First-principles data

[r2SCAN+rVV10] TaCoAs2 (P63/mmc, #194): net magnetization = 0.00 μB per atom
[r²SCAN] LiMnSi2B12 (Pnma, #62): net magnetization = 0.25 μB per atom
[r2SCAN+U] Li4Ni3Pd3Nb2O16 (C2/m): net magnetization = 0.00 μB per atom
[r²SCAN] YVO4 (P21/c, #14): net magnetization = 0.00 μB per atom
[r²SCAN] Sr2ZnO2(SeO4) (Pca21): net magnetization = 0.00 μB per atom
[r²SCAN] MnGaAl2As4 (I-42m): net magnetization = 0.50 μB per atom
[r²SCAN] Ti4ZnN2 (Cmcm): net magnetization = 0.00 μB per atom
[r2SCAN+U] La2NiFeO6 (P21/c): net magnetization = 0.60 μB per atom